Calculated properties

OFR2 predicts that A15 Zr3Au has a formation energy from the elements of -0.37 eV per atom. WC gives CoGa2 in I4/mmm, No. 139 (remark: doubtful: it includes the strain energy of another functional's geometry) a formation energy from the elements of -0.21 eV per atom. PET-MAD-S 1.6 (machine-learned potential) predicts that Cd2HgS2Te in Imm2, No. 44 has a formation energy from the elements of -0.56 eV per atom. MS1 predicts that Hf2AgZn2 in P4/mbm, No. 127 (remark: doubtful: it includes the strain energy of another functional's geometry) has a formation energy from the elements of -0.20 eV per atom. SCAN+rVV10 predicts that Bi2As2Se3O4 in Amm2 (remark: doubtful: it includes the strain energy of another functional's geometry) has a formation energy from the elements of -0.63 eV per atom. LDA gives SrIrSi in P213, No. 198 (remark: doubtful: it includes the strain energy of another functional's geometry) a formation energy from the elements of -0.72 eV per atom. r2SCAN gives KNaAuAsO4 in I-4, No. 82 a formation energy from the elements of -1.37 eV per atom. PBEsol gives ordered InAs0.2Sb0.8 in Cm, No. 8 a formation energy from the elements of -0.09 eV per atom. PBEsol gives InNbO4 in P2/c, No. 13 a formation energy from the elements of -2.35 eV per atom. r²SCAN+SOC gives LaYBi in I4/mmm, No. 139 (remark: doubtful: it includes the strain energy of another functional's geometry) a formation energy from the elements of -0.79 eV per atom. r²SCAN+D3(BJ) gives CaRh2GeP in I4mm, No. 107 a formation energy from the elements of -1.01 eV per atom. PBEsol predicts that Cd3MgZn2Se5Te in Cm, No. 8 has a formation energy from the elements of -0.65 eV per atom.